First-principles data

1. Ni3Si (Pm-3m), W on Ni's site, rich limits set by the pure elements or spontaneous vacancies, ignoring other compounds: optB86b-vdW on r2SCAN geometries (remark: not checked against measurements) solution energy of W under Ni-rich conditions, relative to bulk W 1.76 eV, solution energy of W under Si-rich conditions, relative to bulk W 1.16 eV
2. diamond cubic Si (Fd-3m), substitutional As next to substitutional Zn, total magnetization (μB): 1 for q = 0, 0 for q = -1: HISS + one-dimensional multiphonon theory with HSE06 coupling (remark: from an extrapolated curve; other routes probably dominate; such values missed their lab check badly, and real capture can be far faster) direct non-radiative multiphonon capture cross-section for electrons at 300 K, defect initially in charge state 0 6.3e-23 cm², direct multiphonon hole capture cross-section at 300 K, charge state -1 4.4e-15 cm²
3. non-crystalline In-Ga oxide of metal composition In:Ga = 1:2, O atom (bonded to 3 Ga at 1.83 to 1.91 Å), melt-quench model no. 5, without defects: HSE06 on r2SCAN geometries (remark: such values missed their lab check; a learned potential made the glass) ¹⁷O quadrupolar coupling constant C_Q 4.98 MHz
4. near-interface H interstitial at HfO2 on GaAs(110), 1.7 Å into the amorphous HfO2 from interface 2, the lower (110) face of GaAs against HfO2, bonded to 1 O at charge +1, bonded to 1 Ga + 1 Hf at charge -1, Fermi level at the VBM of GaAs, against H2 molecules: HSE06 (remark: one site in one model; not checked against measurements) defect formation energy in charge state +1 -0.58 eV
5. 4H-SiC, vanadium at the Si position next to a H interstitial defect, quasi-cubic Si site, spin moment 0 μB in charge state +2 and 1 μB in charge state +1: HSE06 (remark: such energies were too low in their lab check) vertical emission energy for radiative capture of an electron by the defect in charge state +2 2.02 eV, vertical defect-to-conduction-band transition energy, initial charge +1 3.00 eV, vertical luminescence energy for valence-band hole capture, initial defect charge +1 0.14 eV, vertical excitation energy from the VBM to the defect level, initial charge state +2 1.12 eV
6. cubic gallium arsenide (GaAs) (F-43m), Ni on Ga's site at the Ga core of the Lomer edge dislocation, Burgers vector 1/2⟨110⟩, line along ⟨110⟩, glide plane (001), core structure: 5/7 ring, one defect per 16.0 Å of line: r2SCAN (remark: the crystal between the cell's cores is strongly sheared) d_min(Ni–X) in bulk, X = any neighboring atom, charge state -1 2.35 Å, Löwdin atomic charge on Ni in the bulk (q = -1) 0.81 e, Hirshfeld μ(Ni), bulk site, charge state -1 1.25 μB
7. RhCl3 on the (111) surface of rhodium precovered with 6.0 chlorine atoms per nm², periodic surface cell of 1.01 square nanometres: rev-vdW-DF2 (remark: this method missed its lab check on clean surfaces; an adsorbed state may be short-lived; it may split as it lands) change in adsorption energy relative to the clean surface (positive = weaker binding) 2.02 eV
8. monoclinic HfO2 (P21/c), In on Hf's site next to S on O's site, charge -1, on the O site with 3 Hf at 2.04 to 2.14 Å: r2SCAN Bader charge on a single O atom at 2.3 Å from the defect centre -1.29 e, Bader charge of one O atom 2.4 Å from the defect center (lower value of the 2 types at that distance) -1.35 e, Bader charge on a single O atom at 2.4 Å from the defect centre, the higher of 2 distinct values there -1.28 e, Bader charge on a single O atom at 2.5 Å from the defect centre -1.33 e, Bader charge on a single O atom at 2.9 Å from the defect centre -1.33 e, Bader charge on a single Hf atom at 3.0 Å from the defect centre 2.58 e
9. rutile SnO2 (P4_2/mnm), Ga at the Sn position next to an O vacancy, charge +2, spin 1/2, about Cs symmetry, nucleus: O with 1 Ga at 2.19 Å and 2 Sn at 2.20 to 2.21 Å, with the most spin: r2SCAN on HSE06 geometries ¹⁷O quadrupolar coupling constant C_Q -10.1 MHz, net spin within the atom's Voronoi cell 0.765 electrons
10. Ga2O3 (amorphous), Ga atom (neighbours O at 1.82, 1.85 and 1.87 Å; H at 1.54 Å; nearest metal Ga at 3.08 Å; 1.54 Å from the defect) at an O vacancy holding one H (charge +1; as H on metal; the missing O was bonded to 3 Ga; nearest metals Ga at 1.8 Å, Ga at 2.1 Å, Ga at 2.4 Å, Ga at 3.2 Å and Ga at 3.5 Å): HSE06 on r2SCAN geometries (remark: such values missed their lab check; a learned potential made the glass) ⁷¹Ga QCC (C_Q) -23.4 MHz, quadrupolar asymmetry 0.26
11. CH3NHCH2CH2N(CH3)CH3(ads) → CH3N(CH3)CH2CH2NCH3(ads) + H(ads) on Al-terminated NiAl(100): harmonic transition-state theory on RPBE//rev-vdW-DF2 log10 of the forward rate constant in s⁻¹ at 200 °C 7.3, log10 of the forward rate constant in s⁻¹ at 300 °C 8.4, log10 of the forward rate constant in s⁻¹ at 400 °C 9.3, lg(k_rev/s⁻¹) at 300 °C, site-normalised, unit coverages 1.9, log10 of the reactive uptake coefficient per gas-surface collision at T = 300 °C -6.9
12. reaction Ti(N(CH3)2)4(g) + Si2H6(g) → TiSi2(s) + 2 HN(CH3)2(g) + 2 CH3NCH2(g) + 3 H2(g): r2SCAN+rVV10//rev-vdW-DF2 (remark: this method missed its lab check, putting depositions too far uphill) ZPE-uncorrected reaction energy (electronic energies only) 2.37 eV, Gibbs free energy change at 200 °C for gaseous reactants and products each at 1 bar -0.89 eV, Gibbs free energy change at 300 °C for gaseous reactants and products each at 1 bar -1.52 eV, Gibbs free energy change at 400 °C for gaseous reactants and products each at 1 bar -2.14 eV
13. aqueous cleavage of the Si-Si bond of Si(NH2)3-SiH3 (a cluster model of silicon-rich nitride) by water, associative pathway in pure water, 3 extra explicit H2O: DLPNO-CCSD(T)/CBS//B3LYP-D4 plus ωB97M-V/SMD solvation (remark: this method missed its lab check) ΔG of the reactant complex vs. separated reactants (25 °C) 14.8 kJ mol⁻¹, ΔG at 25 °C from the separated reactants to the first transition state (Si–O bond formation with hydrogen transfer) 81.9 kJ mol⁻¹, Gibbs free energy of the first intermediate (adduct) relative to the separated reactants at 25 °C -3.0 kJ mol⁻¹, G(TS2) − G(separated reactants) for the Si–Si bond-breaking step at 25 °C 55.1 kJ mol⁻¹, relative free energy of the bond-cleaved second intermediate bearing a new group on its center (25 °C, sum of isolated reactants set to zero) 29.9 kJ mol⁻¹, free energy of the H-transfer transition state TS3 relative to the isolated reactants at 25 °C 39.4 kJ mol⁻¹
14. oxidative addition reaction IrH(CO)3 + SiH2Cl2 → IrH(SiH2Cl)Cl(CO)3 in the gas phase: PBE0-D3(BJ)//ωB97X-D3(BJ) (remark: the same calculation in ωB97M-V missed its lab check on activation energies) enthalpy of activation at 298 K (singlet pathway, from separated reactants) 47.7 kJ mol⁻¹
15. Re solute atom at the Σ9 (114) symmetric tilt grain boundary about the [1-10] axis in body-centred cubic W, one solute per 0.85 nm² of GB, occupying the most loosely packed W site: r2SCAN (remark: this method missed its lab check) energy of the segregated solute minus that of the solute on a substitutional site in bulk W 0.06 eV
16. the gas-phase silylation HfI4 + SiHCl3 → Hf(SiCl3)I3 + HI: ωB97M-V//ωB97X-D3(BJ) (remark: not checked against measurements; an atom bridges the metal and another atom in the product) reaction enthalpy ΔH_r (298 K) 173.2 kJ mol⁻¹, Gibbs free energy of the products relative to the reactants at 100 °C and 1 bar 172.8 kJ mol⁻¹, Gibbs free energy of the products relative to the reactants at 200 °C and 1 bar 173.2 kJ mol⁻¹, Gibbs free energy of the products relative to the reactants at 300 °C and 1 bar 173.6 kJ mol⁻¹, Gibbs free energy of the products relative to the reactants at 400 °C and 1 bar 174.0 kJ mol⁻¹
17. Zn at the coincidence boundary between Cu (001) and TiN (001), Γ = 1/0.83 atoms/nm², 13:9 interface supercell, twisted by 33.7°, TiN lattice strained 1.5% and 1.5%: r2SCAN (remark: not checked against measurements; an idealized interface, with no sites tried inside the TiN) impurity segregation energy from substitutional solution in bulk copper, energetically most favourable site (negative if bound) -0.13 eV
18. NbP (I41md), free-standing 1.09 nm thick (112) film, 10 atomic layers, unlike faces with the top one Nb-terminated, with 3.4 Cl atoms/nm² adsorbed in an ordered layer on the top face: r2SCAN (remark: magnetic here, unlike the bulk, perhaps spuriously) Cl height above the topmost atom of the film 1.91 Å, closest contact distance from adsorbed chlorine to any niobium atom 2.56 Å
19. θ-Al2O3, Mg at the Al position next to Mg at the Al position, charge 0, spin 1, on the Al site with 6 O at a mean 1.93 Å and the Al site with 6 O at a mean 1.93 Å, about Ci symmetry: PBEsol on HSE06 geometries summed spin population Σρ(Al) -0.02 electrons, summed spin population Σρ(Mg) -0.01 electrons, summed spin population Σρ(O) 2.03 electrons
20. reaction ScBr3* + Si* → ScBr2* + SiBr* on Sc/Si-terminated ScSi(010) (axes c < a < b): harmonic transition-state theory on optB88-vdW//rev-vdW-DF2 (remark: the same calculation in rev-vdW-DF2 missed its lab check on barriers; an adsorbate has partly split) lg(k_rev/s⁻¹) at 300 °C, site-normalised, unit coverages 11.4
21. adsorbate-free Cu (111) facet, surface Cu atom (bonded to 9 Cu, and to Cl of the adsorbate; level with the adsorbate-free surface's top heavy atom; one of 8 alike) beside the adsorbed product of the step MoCl4* → MoCl3* + Cl* (earlier: MoCl5 dissociates at its bond to Cl), coverage = 1.14/nm2: r2SCAN+rVV10 (remark: the product may have lower forms) shortest Cu-Cu bond distance 2.46 Å, Cu-Cu bond length (max) 2.58 Å, r(Cu_surf–Cl_ads) 2.37 Å
22. Si3N4/GaN (polar faces), N atom (bonded to 3 Ga at 1.84 to 1.85 Å; 0.0 Å from the defect's centre; 0.9 Å into the GaN from the interface at the N face (000-1) of GaN) at an N dangling bond (backed by three Ga) (charge -1; 0.9 Å into the GaN from the interface at the N face (000-1) of GaN) in a stack: r2SCAN ΔSCF on HSE06 geometries (remark: atoms' shifts narrowly missed their lab check; one small model of the interface) N 1s BE shift vs. the same atom without the defect -2.41 eV
23. non-crystalline In-Ga oxide of metal composition In:Ga = 1:5, Ga atom (bonded to 4 O; 3.50 Å from the defect) at an O vacancy holding one H (charge -1; as H on metal; the missing O was bonded to 1 In and 2 Ga; nearest metals Ga at 1.3 Å, Ga at 2.0 Å, In at 2.2 Å, Ga at 3.5 Å and Ga at 3.6 Å): r2SCAN (remark: not checked against measurements; a learned potential made the glass; metals trap two of the electrons, and in HSE06 such forms are almost never as stable as charge +1; without the cell's charged background, about 0.2 eV higher per unit of positive charge; with the core hole its sign may differ) Ga 1s XPS binding energy shift (initial-state approximation) referenced to the mean of all Ga sites in the defect-free film -0.27 eV, Ga 1s BE shift (initial state only, same atom, defective minus pristine) -0.02 eV
24. the aqueous conversion of [Fe(C2O4)(OH)(H2O)3]⁻ (octahedral, quintet, ligand bound by 2 carboxyl O) to [Fe(C2O4)(OH)(H2O)]⁻ (tetrahedral, quintet, ligand bound by 2 carboxyl O), balanced by liquid water; ligand, in any protonation state: oxalate: r2SCAN-D4/SMD//B3LYP-D4 with no outer waters (remark: not checked against measurements) standard Gibbs energy difference (products − reactants) at 25 °C 9.2 kJ mol⁻¹
25. Al(CH3)3 adsorbed on the N(CH3)2-precovered Al-terminated Al3Ti(110) surface (3.6 N(CH3)2/nm²), periodic surface cell of 1.4 square nanometres: rev-vdW-DF2 (remark: this method missed its lab check on clean surfaces; an adsorbed state may be short-lived; it may split as it lands; it binds differently on the clean surface) change in adsorption energy relative to the clean surface (positive = weaker binding) 0.43 eV
26. perovskite BaTiO3 with 1 La and 1 Na both substituting for Ba per 8 formula units, lowest-energy config. found, zero-stress cell, s.g. Cm, pc axes a ≤ b ≤ c, monodomain, const. strain, 0 K: PBEsol (remark: the same calculation in r2SCAN+rVV10 missed its lab check; seems to include a switch that may be irreversible; the cell is polar, so this may be a frozen ferroelectric's response) dielectric constant along a between fields of ±1 MV/cm 268, P_ind at 1 MV/cm along the less polarizable of +a and −a 7.62 μC/cm², energy-storage density W at E = 1 MV/cm (E ∥ a, stiffer sense) 3.40 J/cm³, P(1 MV/cm) − P(0) along a in the softer sense 39.73 μC/cm², energy-storage density W at E = 1 MV/cm (E ∥ a, softer sense) 4.52 J/cm³
27. rutile TiO2 (P4_2/mnm), Pt at the Ti position, total magnetization (μB): 0 for q = 0, 1 for q = -1: HISS + one-dimensional multiphonon theory with HSE06 coupling (remark: depends on the cell's size; from an extrapolated curve; such values missed their lab check badly, and real capture can be far faster) direct non-radiative multiphonon capture cross-section for electrons at 300 K, defect initially in charge state 0 7.9e-16 cm²
28. MoC (P-6m2), Pt migration by the vacancy mechanism, on C's site, paired with a vacancy of C: PBEsol on r2SCAN geometries (remark: the same calculation in r2SCAN missed its lab check; an upper bound) E_a for diffusion at constant c_v 2.12 eV
29. reaction RuCp2(g) + 15/4 Al(CH3)3(g) → RuAl(s) + 11/4 AlCp(g) + 15/2 CH4(g): ωB97M-V with measured sublimation enthalpies and rev-vdW-DF2's formation energy of the solid (remark: this method missed its lab check) ΔH_rxn(298 K) -1.67 eV
30. non-crystalline In-Ga oxide of metal composition In:Ga = 1:1, nearest metal to an H on metal at interstitial H (charge -1): HSE06 ΔSCF on r2SCAN geometries (remark: not checked against measurements; a learned potential made the glass; some sites include a lasting rearrangement of the glass; most sites probably have a lower form) intersite spread in the chemical shift of the Ga 2p photoelectron binding energy (1σ, restricted to the 20 sites where that atom is Ga) 0.23 eV, intersite spread in the chemical shift of the In 3d photoelectron binding energy (1σ, restricted to the 12 sites where that atom is In) 0.36 eV
31. hexagonal Re (P6_3/mmc), substitutional Zr: optB86b-vdW on r2SCAN geometries (remark: not checked against measurements) Zr defect formation energy (reference: elemental bulk Zr) 1.01 eV
32. Pt(111) (clean surface), ordered monolayer of the carboxylic acid C7HF5O2 (R-COOH → RCOO* + ½ H2, R = pentafluorophenyl), packing density 3.75 molecules/nm², 2 per supercell: r2SCAN+rVV10 on rev-vdW-DF2 geometries (remark: this kind of calculation missed its lab check; such changes were mostly too negative) work function difference (coated minus uncoated) -0.40 eV